Simulation summary

DFT (PBEsol) predicts that P at the Σ13 (510)[001] symmetric tilt grain boundary in fcc Cu (one solute atom per 0.98 nm²) (remark: only its sign in r2SCAN was checked against measurements) has a solute-induced change in the work of separation per solute atom in the Rice-Wang model, solute staying where cleavage leaves it (negative = embrittling) of -0.67 eV. r2SCAN meta-GGA predicts that carbon substituting for silicon at the coincidence interface of B20-structure CoSi(001) with body-centered cubic tantalum (110) (one solute atom per 1.15 nm², matched at 6:15 surface cells, rotated by 1°, Ta strained by 2.7% and -3.2%) (remark: this method missed its lab check; an idealized interface, with no sites tried inside the Ta; r2SCAN probably overstates its magnetism; a lower structure may exist; a lower, rearranged form isn't counted; may not be fully relaxed; the host has moments that may be an artifact; the interface was relaxed in a higher electronic state; the conductor would break within itself first) has a ΔW_sep per solute atom (Rice-Wang), solute on the CoSi fracture surface, negative for embrittlement of 1.57 eV and a solute-induced change in the work of separation per unit area, with the solute left on the CoSi fracture surface of 0.22 J/m^2. RPBE predicts that interstitial C at the coincidence interface of Si-terminated CoSi2(111) with β-Si3N4(0001) (one solute atom per 0.49 nm², matched at 4:1 surface cells, rotated by 0°, Si3N4 strained by -1.2% and -1.2%) (remark: the same calculation in r2SCAN missed its lab check; an idealized interface, with no sites tried inside the Si3N4; it's nearly two separate defects in one place; depends on the coverage, as the cell is narrow; the fracture surfaces are metastable; holds only for this coverage, as the guest rebuilds the face; includes a transfer of charge that parted faces wouldn't have) has a ΔW_sep per solute atom (Rice-Wang), solute on the Si₃N₄ fracture surface, negative for embrittlement of -1.29 eV. RPBE predicts that an Si-site P substitution at the coincidence interface joining tetragonal MoSi₂(110) to TiN(001) (one solute atom per 1.06 nm², matched at 6:12 surface cells, rotated by 1.7°, TiN strained by 2.7% and -3.8%) (remark: the same calculation in r2SCAN missed its lab check; an idealized interface, with no sites tried inside the TiN) has a ΔW_sep per solute atom (Rice-Wang), solute on the TiN fracture surface, negative for embrittlement of 1.58 eV. r2SCAN meta-GGA gives Nb segregant at the Ti-terminated Ru(0001)/TiN(111) coincidence interface (one solute atom per 1.01 nm², matched at 16:13 surface cells, rotated by 13.9°, TiN strained by 0.3% and 0.3%) (remark: this method missed its lab check; an idealized interface, with no sites tried inside the TiN; the conductor would break within itself first) an effect of solute on work of separation, per solute atom, Rice-Wang (positive = cohesion-enhancing, negative = embrittling), Ru-side fracture surface carrying the solute of -0.39 eV and a change in ideal work of separation per area, solute remaining on the Ru surface of -0.06 J/m^2. RPBE gives N at the Σ5 (001) twist GB in fcc Ir (one solute atom per 0.74 nm²) (remark: only its sign in r2SCAN was checked against measurements) a solute-induced change in the work of separation per solute atom in the Rice-Wang model, solute staying where cleavage leaves it (negative = embrittling) of -1.47 eV. r2SCAN meta-GGA gives Mn segregant at the N-terminated Ir(111)/TiN(111) coincidence interface (one solute atom per 1.02 nm², matched at 16:13 surface cells, rotated by 13.9°, TiN strained by 0.8% and 0.8%) (remark: this method missed its lab check; an idealized interface, with no sites tried inside the TiN) a ΔW_sep per solute atom (Rice-Wang), solute on the TiN fracture surface, negative for embrittlement of 0.46 eV and a solute-induced change in the work of separation per unit area, with the solute left on the TiN fracture surface of 0.07 J/m^2. r2SCAN meta-GGA gives Cl at the Σ13 (510)[001] symmetric tilt grain boundary in bcc Mo (one solute atom per 0.76 nm²) (remark: only its sign was checked against measurements) a solute-induced change in the work of separation per solute atom in the Rice-Wang model, solute staying where cleavage leaves it (negative = embrittling) of -3.85 eV and a change in the Griffith work of interfacial separation due to the solute (solute left at the site where cleavage finds it) of -0.81 J/m^2. rev-vdW-DF2 predicts that Ru dopant at the coincidence-site-lattice interface between Rh(111) and two stacked graphene sheets (one solute atom per 0.81 nm², matched at 13:16 surface cells, rotated by 13.9°, graphene strained by -1.6% and -1.6%) (remark: the same calculation in r2SCAN missed its lab check; an idealized interface, with no sites tried inside the graphene) has an effect of solute on work of separation, per solute atom, Rice-Wang (positive = cohesion-enhancing, negative = embrittling), Rh-side fracture surface carrying the solute of 0.01 eV. r2SCAN meta-GGA predicts that Mg dopant at the coincident-lattice interphase boundary between Ru(0001) and body-centred cubic Ta(110) (one solute atom per 0.76 nm², matched at 6:5 surface cells, rotated by 19.5°, Ta strained by 0.2% and -1.8%) (remark: this method missed its lab check; an idealized interface, with no sites tried inside the Ta; the conductor would break within itself first) has an effect of solute on work of separation, per solute atom, Rice-Wang (positive = cohesion-enhancing, negative = embrittling), Ta-side fracture surface carrying the solute of -0.84 eV and a change in ideal work of separation per area, solute remaining on the Ta surface of -0.18 J/m^2. r2SCAN meta-GGA predicts that interfacial Ga in the Cu(111)/N-TaN(0001) coincidence interface (N-terminated TaN, WC structure type) (one solute atom per 0.66 nm², matched at 4:3 surface cells, rotated by 30°, TaN strained by -0.6% and -0.6%) (remark: this method missed its lab check; an idealized interface, with no sites tried inside the TaN; the fracture surfaces are metastable) has a ΔW_sep per solute atom (Rice-Wang), solute on the TaN fracture surface, negative for embrittlement of -0.42 eV and a solute-induced change in the work of separation per unit area, with the solute left on the TaN fracture surface of -0.10 J/m^2. RPBE predicts that germanium segregated at the Ru(0001)∥Si-terminated 3C-SiC(111) coincidence interface (one solute atom per 0.76 nm², matched at 4:3 surface cells, rotated by 30°, SiC strained by 1.4% and 1.4%) (remark: the same calculation in r2SCAN missed its lab check; an idealized interface, with no sites tried inside the SiC) has an effect of solute on work of separation, per solute atom, Rice-Wang (positive = cohesion-enhancing, negative = embrittling), Ru-side fracture surface carrying the solute of -0.91 eV. r2SCAN meta-GGA predicts that Sb substituting for Si at the coincidence interface of B20 CoSi(001) with N-terminated TiN(111) (one solute atom per 1.15 nm², matched at 6:15 surface cells, rotated by 0°, TiN strained by 1.5% and -2.4%) (remark: this method missed its lab check; an idealized interface, with no sites tried inside the TiN; r2SCAN probably overstates its magnetism; may not be fully relaxed; the host has moments that may be an artifact; the interface was relaxed in a higher electronic state) has a ΔW_sep per solute atom (Rice-Wang), solute on the CoSi fracture surface, negative for embrittlement of -1.57 eV and a solute-induced change in the work of separation per unit area, with the solute left on the CoSi fracture surface of -0.22 J/m^2. DFT (PBEsol) gives H at the Ir(111)/β-Si₃N₄(0001) coincidence interface (one solute atom per 1.60 nm², matched at 25:3 surface cells, rotated by 30°, Si3N4 strained by 3.2% and 3.2%) (remark: the same calculation in r2SCAN missed its lab check; an idealized interface, with no sites tried inside the Si3N4; the fracture surfaces are metastable) an effect of solute on work of separation, per solute atom, Rice-Wang (positive = cohesion-enhancing, negative = embrittling), Ir-side fracture surface carrying the solute of 0.43 eV. r2SCAN meta-GGA gives interfacial Ru in the Rh(111)/N-TaN(0001) coincidence interface (N-terminated TaN, WC structure type) (one solute atom per 1.00 nm², matched at 16:13 surface cells, rotated by 13.9°, TaN strained by 1.5% and 1.5%) (remark: this method missed its lab check; an idealized interface, with no sites tried inside the TaN; the host has moments that may be an artifact; the fracture surfaces are metastable) a ΔW_sep per solute atom (Rice-Wang), solute on the TaN fracture surface, negative for embrittlement of 1.01 eV and a solute-induced change in the work of separation per unit area, with the solute left on the TaN fracture surface of 0.16 J/m^2. RPBE predicts that Mn solute at the coincidence interface between Ru(0001) and Ti(0001) (one solute atom per 1.01 nm², matched at 16:13 surface cells, rotated by 13.9°, Ti strained by 2.2% and 2.2%) (remark: the same calculation in r2SCAN missed its lab check; an idealized interface, with no sites tried inside the Ti; the conductor would break within itself first) has an effect of solute on work of separation, per solute atom, Rice-Wang (positive = cohesion-enhancing, negative = embrittling), Ru-side fracture surface carrying the solute of -0.27 eV. DFT (PBEsol) gives Nb substituting for Al at the Σ5 (310)[001] symmetric tilt grain boundary in CsCl-type RhAl (one solute atom per 0.84 nm²) (remark: not checked against measurements) a Rice-Wang change in work of separation per solute atom, solute at its most stable site on either fracture surface (negative if embrittling) of 0.04 eV. DFT (PBEsol) predicts that interstitial O at the Σ9 (221)[1-10] symmetric tilt grain boundary in fluorite CoSi2 (one solute atom per 1.27 nm²) (remark: not checked against measurements) has a Rice-Wang change in work of separation per solute atom, solute at its most stable site on either fracture surface (negative if embrittling) of -1.62 eV. DFT (PBEsol) gives W at the coincidence interface of Cu(111) with Ti(0001) (one solute atom per 0.66 nm², matched at 4:3 surface cells, rotated by 30°, Ti strained by -0.6% and -0.6%) (remark: the same calculation in r2SCAN missed its lab check; an idealized interface, with no sites tried inside the Ti; the conductor would break within itself first) an effect of solute on work of separation, per solute atom, Rice-Wang (positive = cohesion-enhancing, negative = embrittling), Ti-side fracture surface carrying the solute of 1.27 eV. r2SCAN meta-GGA predicts that Mn replacing Si at the coincidence-lattice interface between Si-terminated CoSi₂(111) and N-terminated TaN(0001) in the WC structure (one solute atom per 0.86 nm², matched at 7:12 surface cells, rotated by 10.9°, TaN strained by -2.2% and -2.2%) (remark: this method missed its lab check; an idealized interface, with no sites tried inside the TaN; a lower structure may exist; the clean interface may be only metastable; the conductor would break within itself first; the fracture surfaces are metastable) has a ΔW_sep per solute atom (Rice-Wang), solute on the CoSi₂ fracture surface, negative for embrittlement of 0.13 eV and a solute-induced change in the work of separation per unit area, with the solute left on the CoSi₂ fracture surface of 0.02 J/m^2. RPBE gives interfacial Pd in the Rh(111)/Al₂O₃(0001) coincidence interface (alpha polymorph of Al₂O₃, Al-terminated) (one solute atom per 0.75 nm², matched at 3:1 surface cells, rotated by 30°, Al2O3 strained by -2.2% and -2.2%) (remark: the same calculation in r2SCAN missed its lab check; an idealized interface, with no sites tried inside the Al2O3; the cell's two interfaces act on each other across the thin layer) an effect of solute on work of separation, per solute atom, Rice-Wang (positive = cohesion-enhancing, negative = embrittling), Rh-side fracture surface carrying the solute of -0.23 eV. RPBE gives substitutional Pd on Al sites at the (112)[1-10] symmetric tilt grain boundary of θ-phase CuAl₂ (one solute atom per 0.83 nm²) (remark: not checked against measurements; the fracture surfaces are metastable) a solute-induced change in the work of separation per solute atom in the Rice-Wang model, solute staying where cleavage leaves it (negative = embrittling) of -0.01 eV. RPBE gives interfacial S in the Ir(111)/N-TaN(0001) coincidence interface (N-terminated TaN, WC structure type) (one solute atom per 1.02 nm², matched at 16:13 surface cells, rotated by 13.9°, TaN strained by 2.7% and 2.7%) (remark: the same calculation in r2SCAN missed its lab check; an idealized interface, with no sites tried inside the TaN; the fracture surfaces are metastable) an effect of solute on work of separation, per solute atom, Rice-Wang (positive = cohesion-enhancing, negative = embrittling), Ir-side fracture surface carrying the solute of -2.36 eV. r2SCAN meta-GGA predicts that Bi at the coincidence-lattice interface between Cu(111) and Si-terminated 3C-SiC(111) (one solute atom per 0.72 nm², matched at 13:9 surface cells, rotated by 13.9°, SiC strained by -1.4% and -1.4%) (remark: this method missed its lab check; an idealized interface, with no sites tried inside the SiC; the conductor would break within itself first; includes a transfer of charge that parted faces wouldn't have) has a ΔW_sep per solute atom (Rice-Wang), solute on the SiC fracture surface, negative for embrittlement of -3.46 eV and a solute-induced change in the work of separation per unit area, with the solute left on the SiC fracture surface of -0.77 J/m^2. RPBE gives interstitial fluorine at the coincidence interface of Al₃Sc(111) and wurtzite AlN(000-1) with N termination (one solute atom per 1.16 nm², matched at 4:13 surface cells, rotated by 13.9°, AlN strained by 3.2% and 3.2%) (remark: the same calculation in r2SCAN missed its lab check; an idealized interface, with no sites tried inside the AlN; the conductor would break within itself first; the fracture surfaces are metastable; includes a transfer of charge that parted faces wouldn't have) a ΔW_sep per solute atom (Rice-Wang), solute on the AlN fracture surface, negative for embrittlement of 1.14 eV. RPBE gives F at the Σ5 symmetric tilt grain boundary on the (310) plane with [001] tilt axis in fcc Al (one solute atom per 1.01 nm²) (remark: only its sign in r2SCAN was checked against measurements) a Rice-Wang change in work of separation per solute atom, solute at its most stable site on either fracture surface (negative if embrittling) of -1.53 eV. RPBE gives interstitial F at the Si-terminated NiSi₂(111)/Ta-terminated WC-type TaN(0001) coincidence interface (one solute atom per 0.88 nm², matched at 7:12 surface cells, rotated by 10.9°, TaN strained by -1% and -1%) (remark: the same calculation in r2SCAN missed its lab check; an idealized interface, with no sites tried inside the TaN; the conductor would break within itself first) a ΔW_sep per solute atom (Rice-Wang), solute on the TaN fracture surface, negative for embrittlement of -2.72 eV. DFT (PBEsol) predicts that hcp Ru (11-22)[1-100] symmetric tilt grain boundary containing S (one solute atom per 0.95 nm²) (remark: only its sign in r2SCAN was checked against measurements) has a Rice-Wang change in work of separation per solute atom, solute at its most stable site on either fracture surface (negative if embrittling) of -3.95 eV. RPBE predicts that Br at the coincidence boundary between Mo (001) and TiN (001) (one solute atom per 0.79 nm², matched at 8:9 surface cells, rotated by 45°, TiN strained by -0.7% and -0.7%) (remark: the same calculation in r2SCAN missed its lab check; an idealized interface, with no sites tried inside the TiN) has an effect of solute on work of separation, per solute atom, Rice-Wang (positive = cohesion-enhancing, negative = embrittling), Mo-side fracture surface carrying the solute of -3.89 eV. RPBE gives Cu-for-Si substitution at the CSL interface of tetragonal WSi₂(110) and WC-type TaN(0001) (Ta-terminated) (one solute atom per 0.71 nm², matched at 4:9 surface cells, rotated by 0.2°, TaN strained by 3.1% and 2.3%) (remark: the same calculation in r2SCAN missed its lab check; an idealized interface, with no sites tried inside the TaN; the conductor would break within itself first) a ΔW_sep per solute atom (Rice-Wang), solute on the WSi₂ fracture surface, negative for embrittlement of 0.08 eV. RPBE gives interstitial N at the metastable form of the coincidence interface of C54 TiSi2(001) with N-terminated wurtzite AlN(000-1) (one solute atom per 0.79 nm², matched at 4:9 surface cells, rotated by 0.1°, AlN strained by 2.5% and 1.9%, with a the shortest axis and c the longest) (remark: the same calculation in r2SCAN missed its lab check; an idealized interface, with no sites tried inside the AlN; the clean interface may be only metastable; the fracture surfaces are metastable; the conductor would break within itself first) a ΔW_sep per solute atom (Rice-Wang), solute on the TiSi₂ fracture surface, negative for embrittlement of -0.12 eV. DFT (PBEsol) predicts that interfacial B in the coincidence cell of Cu(111) on Ta-terminated trigonal Ta₂N(0001) (one solute atom per 0.72 nm², matched at 13:9 surface cells, rotated by 13.9°, Ta2N strained by -1.2% and -1.2%) (remark: the same calculation in r2SCAN missed its lab check; an idealized interface, with no sites tried inside the Ta2N; the conductor would break within itself first) has an effect of solute on work of separation, per solute atom, Rice-Wang (positive = cohesion-enhancing, negative = embrittling), Cu-side fracture surface carrying the solute of 1.17 eV.